Task: estimate the a learned potential (on structures that it relaxed and DFT didn't) result for calcite-type ScBO₃ (#167) (ion: H, by: interstitial, directions: 3).
Answer: migration barrier for interstitial H in all three directions, by a learned potential 1.220 eV